Simulation summary

When trigonal Ba2PtSn6 (P-3m1, no. 164) is calculated with DFT (r2SCAN), the width of the hyperbolic region is 0.00 eV and the mean ε2 over 800–2500 nm (interband only, no Drude term) is 37.